RhAl(110)/FE-HfO2(001) (Pca2_1)/RhAl(110) junction at zero bias (short circuit), 8 cation planes thick, CsCl-type RhAl strained to fit the film, abrupt single-domain model, polarization counted from cubic fluorite by LDA on r²SCAN+rVV10 geometries (remark: not checked against measurements) => E⊥ in the film (normal to the film plane, negative if opposing P) 3.5 MV/cm
shorted PbTiO3-based FeCAP (P4mm phase, (001) orientation) with Cu(001) electrodes, 17 cation planes thick, ending in TiO2, fcc Cu strained to fit the film, abrupt single-domain model by PBEsol on r²SCAN+rVV10 geometries (remark: not checked against measurements; the electrode is strained by up to 8.7%; carriers spilled into the film in r2SCAN+rVV10, so barriers and fields reflect a pinned band edge, not the interface) => E⊥ in the film (normal to the film plane, negative if opposing P) -2.8 MV/cm
Pt/o-ZrO2/Pt stack in short circuit ((001)-oriented Pca2_1 film, (111)-oriented metal), 8 cation planes thick, fcc Pt strained to fit the film, abrupt single-domain model, polarization counted from cubic fluorite by PBEsol in Quantum ESPRESSO on r²SCAN+rVV10 geometries (remark: not checked against measurements; the electrode is strained by up to 5.3%; an electrode reconstructed) => E⊥ in the film (normal to the film plane, negative if opposing P) 2.3 MV/cm
Ru/o-ZrO2/Ru stack in short circuit ((111)-oriented Pca2_1 film, (0001)-oriented metal), 6 cation planes thick, hcp Ru strained to fit the film, abrupt single-domain model, polarization counted from cubic fluorite, with 1/2 N added for each outermost cation at its top interface, polarized away from the top interface by LDA on r²SCAN+rVV10 geometries (remark: not checked against measurements) => E⊥ in the film (normal to the film plane, negative if opposing P) -0.2 MV/cm
MFM capacitor of tetragonal (P4mm) PbZr0.5Ti0.5O3 (001) with its Ni-terminated NiAl(001) top and bottom electrodes shorted, 17 cation planes thick, ending in (Zr,Ti)O2, ordered alloy, CsCl-type NiAl strained to fit the film, abrupt single-domain model by PBEsol on r²SCAN+rVV10 geometries (remark: not checked against measurements; carriers spilled into the film in r2SCAN+rVV10, so barriers and fields reflect a pinned band edge, not the interface) => E⊥ in the film (normal to the film plane, negative if opposing P) -3.7 MV/cm
a shorted capacitor of polar (Pca21) Hf0.5Zr0.5O2 (001) between Si-ended CoSi2(001) electrodes, 8 cation planes thick, ordered alloy, fluorite-type CoSi2 strained to fit the film, abrupt single-domain model, polarization counted from cubic fluorite, with 1/2 O removed and 1/2 F added for each outermost cation at its top interface, polarized away from the top interface by RPBE on r²SCAN+rVV10 geometries (remark: not checked against measurements; the electrode is strained by up to 5.1%) => E⊥ in the film (normal to the film plane, negative if opposing P) 1.8 MV/cm
Ru/o-Hf0.5Zr0.5O2/Ru stack in short circuit ((111)-oriented Pca2_1 film, (0001)-oriented metal), 6 cation planes thick, ordered alloy, hcp Ru strained to fit the film, abrupt single-domain model, polarization counted from cubic fluorite, with Zr in place of all the outermost cations at its top interface, polarized toward the top interface by RPBE on r²SCAN+rVV10 geometries (remark: not checked against measurements) => E⊥ in the film (normal to the film plane, negative if opposing P) 1.8 MV/cm
w-Al0.67Sc0.33N(0001) capacitor (Mo(110) electrodes, shorted, V = 0), 8 cation planes thick, ordered alloy with zigzag chains of the rarer cation, bcc Mo strained to fit the film, single domain, with Si in place of all the outermost cations at its top interface, polarized toward the top interface by r²SCAN+rVV10 (remark: not checked against measurements) => E⊥ in the film (normal to the film plane, negative if opposing P) 5.7 MV/cm